Computed values

At the r²SCAN level, HfRh5 (#65) (at 8 GPa) shows a density of states within about 0.2 eV of the Fermi level of 1.021 states/eV per atom.